Computed values

Cs2InBr3Cl2 [Cm]
functional: PET-OMat-S+D3(BJ) (machine-learned potential)
Hill-averaged shear modulus GH: 3.65 GPa
E_VRH: 9.78 GPa
ω_max(Γ) of the simulation cell: 295.3 1/cm
formation energy referenced to the I4mm phases of Cs2InCl5 and Cs2InBr5: 1.624 meV/atom
Poisson's ratio (Voigt–Reuss–Hill average): 0.341
aggregate compressional wave velocity VP: 2.032 km s⁻¹

UOs2Si2 [C2/m]
functional: DFT-LDA
DOS within ~0.4 eV of EF: 1.386 states/eV per atom
maximum spin magnetic moment on a single atom: 1.168 Bohr magnetons

Sr2CuP2O8 [C2/m], (001) surface plane, 18.8 Å thick
functional: HISS
remark: not the ground state
valence band maximum below the vacuum level: 7.82 eV

Hf3Zr2Se10 [C2/m], sheet, 1 layer
functional: r2SCAN+D3(BJ)
valence band maximum below the vacuum level: 5.92 eV

ZnHg7Se4Te4 [P3m1]
functional: PBEsol+D3(BJ)
remark: doubtful: it includes the strain energy of another functional's geometry
formation energy: -0.06 eV atom⁻¹

CaAg2ZnF8 [C2/m], (010) surface plane, 3.4 Å thick
functional: DFT (PBEsol)
E_surf: 0.31 J m-2

Y2Fe3Si [P6_3/mmc], substitutional titanium impurity at the yttrium site, substitution level 1/12
functional: DFT (r2SCAN)
remark: doubtful
DOS within ~0.4 eV of EF: 0.809 states/eV per atom
spin polarisation of the electronic states near the Fermi level: -59.21 %
net magnetic moment of the simulation cell (spin only): 34.36 Bohr magnetons
maximum spin magnetic moment on a single atom: 2.605 Bohr magnetons

rhombohedral graphite (C) [R-3m], germanium on a lattice site, substitution level 1/50
functional: r2SCAN+rVV10
calculated largest energy gap near the Fermi level: 0.282 eV
calculated occupied-unoccupied gap: 0.282 eV
observed: undoped C (phase not stated): band gap = 5.5 eV (indirect)